Simulation summary

* the reaction ZnF* + H* → Zn* + HF* on W(110): optB88-vdW//rev-vdW-DF2 (remark: the same calculation in rev-vdW-DF2 missed its lab check; the saddle is only one stage's, and another may be higher; DFT didn't follow the whole path) activation barrier from the separately adsorbed reactants 1.53 eV
* surface step BH$_3$* + F* → BH$_2$* + HF* on an Ir(111) slab carrying 7.8 preadsorbed F atoms per nm², slab cell with a surface area of 1.03 nm²: rev-vdW-DF2 (remark: this method missed its lab check on clean surfaces' barriers) activation barrier from the separately adsorbed reactants 0.59 eV, energy of the transition state less that on the clean surface, both relative to the gas 0.10 eV
* reaction Ru(cymene)(chd)* + O* → Ru(cyclo[CH2CHCHCHCHCH])(cymene)* + OH* on Ru(10-11), chd: 1,3-cyclohexadiene, cymene: p-cymene: r2SCAN+rVV10//rev-vdW-DF2 (remark: the same calculation in rev-vdW-DF2 missed its lab check) activation barrier from the separately adsorbed reactants 1.99 eV
* the reaction MoCl4* + H* → MoCl3* + HCl* on Si-terminated Mo3Si(110): RPBE//rev-vdW-DF2 (remark: the saddle is only one stage's, and another may be higher; DFT didn't follow the whole path) activation barrier from the separately adsorbed reactants 0.96 eV
* reaction CH$_3$N(CH$_3$)CH$_2$C(CH$_3$)(O)O* + O* → CH$_3$N(CH$_3$)CHC(CH$_3$)(O)O* + OH* on the Cu(111) surface: optB88-vdW//rev-vdW-DF2 (remark: the same calculation in rev-vdW-DF2 missed its lab check) activation barrier from the separately adsorbed reactants 1.11 eV
* surface reaction RuCl2(CO)3* + H* → RuCl(CO)3* + HCl* on the Al-terminated RuAl(100) surface: RPBE//rev-vdW-DF2 (remark: only an estimate, as no saddle converged) activation barrier from the separately adsorbed reactants 2.01 eV
* reaction AlH(CH$_3$)$_2$* + TaF$_5$* → AlH(CH$_3$)$_2$F* + TaF$_4$* on the Al-terminated Al$_3$Ta(110) surface: optB88-vdW//rev-vdW-DF2 (remark: the same calculation in rev-vdW-DF2 missed its lab check) activation barrier from the separately adsorbed reactants 0.56 eV
* reaction MoCp2Cl2* + B* → MoCp2Cl* + BCl* on Mo(110): r2SCAN+rVV10//rev-vdW-DF2 (remark: the same calculation in rev-vdW-DF2 missed its lab check; the barrier may be far too high, as the path may not begin at the reactant's lowest pose) activation barrier from the separately adsorbed reactants 1.76 eV